compound & symmetry & functional & average volume per atom [Å3/atom] \\
\hline
HgPbSeTe & #156 & LDA & 34 \\
Tl$_{4}$Mn$_{5}$Li$_{3}$O$_{12}$ & #12 & PBE+U & 12 \\